Simulation summary

CuNaS (space group Pnma) by hybrid DFT (HSE06) => calculated band gap 2.53 eV
LuCuCd2Se4 (space group P3m1) by hybrid DFT (HSE06) => calculated band gap 1.64 eV
WSCl4 (space group I4) by hybrid DFT (HSE06) => calculated band gap 2.89 eV
SnSr2 (space group Pnma) by hybrid DFT (HSE06) => calculated band gap 0.53 eV
NaLiTeO3 (space group R3) by r2SCAN+rVV10 => calculated band gap 4.10 eV
PtCs6Te2 (space group Fm-3m) by r2SCAN+rVV10 => calculated band gap 1.68 eV
Os2LuSi2 (space group I4/mmm) by DFT (PBEsol) => calculated band gap 0.00 eV
Mg6PdPt (space group P-6m2) by DFT (r2SCAN) => calculated band gap 0.00 eV
TiGa2Sr3O8 (space group Pc) by DFT (r2SCAN) => calculated band gap 1.89 eV
W2Au3Rb7O8 (space group P-42m) by hybrid DFT (HSE06) => calculated band gap 0.17 eV
GaInHgSe2 (space group Pmn21) by r2SCAN+rVV10 => calculated band gap 1.13 eV
InTeI (space group P3m1) by an optimally tuned hybrid with spin-orbit coupling => calculated band gap 2.17 eV
Ba3H4S5 (space group P-3m1) by HSE06+D3 => calculated band gap 3.80 eV
MgBi2Te4 (space group R-3m) by optB86b-vdW => calculated band gap 0.57 eV
ZrSr2Si3O10 (space group P-1) by DFT (r2SCAN) => calculated band gap 4.91 eV
BaCl2 (barium dichloride) (space group P4/nmm) by hybrid DFT (HSE06) => calculated band gap 5.69 eV